Computed values

DFT-HSE06 run on Ti3Si4C7 (R3m) finished: calculated smallest direct gap = 1.977 eV, median photon energy hν for optical transitions = 5.013 eV
CHGNet 0.3.0 (machine-learned potential) run on triclinic Pt8SeS7 (P1, #1), -1.6% strain applied along the [010] axis finished: strain-induced change in total energy = 0.628 meV/atom, uniaxial stress σ (positive in tension) = -0.711 GPa
DFT-r2SCAN run on trigonal In2SnSTe2 (P3m1, #156), lattice parameters set to In2GeSTe2 values finished: mean nearest-neighbour distance = 2.957 Å, average distance from the Sn site to its 6 nearest neighbors = 3.019 Å
DFT-r2SCAN run on Sr6MoW3O18 (R3) finished: E_form = -2.86 eV atom⁻¹